{"formula": "monoclinic SiGe3O8", "sg": "No. 5", "xc": "PBEsol", "calculated density [g/cm^3]": 3.512, "mean nearest-neighbor separation [Å]": 1.700, "a-axis length [Å]": 7.067, "b [Å]": 7.058, "lattice parameter c [Å]": 7.091, "conventional unit-cell parameter β [deg]": 90.05}
{"formula": "trigonal PtS2", "sg": "No. 164", "case": "nanosheet, 1L", "xc": "CHGNet 0.3.0+D3(BJ) (machine-learned potential)", "cleavage energy Ecl [J m-2]": 0.6}
{"formula": "trigonal K3NaTe2O6", "sg": "No. 147", "xc": "PBEsol", "average high-frequency dielectric constant": 3.079, "long-wavelength refractive index n∞ averaged over polarisation directions": 1.755, "birefringence n∥ − n⊥ relative to the optic axis": -0.075}
{"formula": "Li2CdPb", "sg": "Fm-3m", "case": "In substituting for Cd, 1 in 8", "xc": "PBE", "remark": "doubtful", "near-Fermi-level density of states (DOS, window half-width ≈ 0.4 eV) [states/eV per atom]": 0.295}
{"formula": "α-cristobalite GeO2", "sg": "P41212", "case": "(001) surface, 7.2 Å film", "xc": "PBEsol", "computed VBM–CBM gap [eV]": 2.2, "lab value": "bulk GeO2 (rutile, P42/mnm): band gap = 4.68 eV"}
{"formula": "LaCu2Ge2", "sg": "I4/mmm", "xc": "PBE", "near-Fermi-level density of states (DOS, window half-width ≈ 0.4 eV) [states/eV per atom]": 0.283}
{"formula": "CdZnTe2", "sg": "Cm", "case": "(010) surface, 8.8 Å film", "xc": "r2SCAN", "surface energy per unit area [J m-2]": 0.3}
{"formula": "rhombohedral MgCdSTe", "sg": "No. 160", "case": "(11-20) surface plane, film thickness 6.5 Å", "xc": "HSE06", "computed VBM–CBM gap [eV]": 2.9}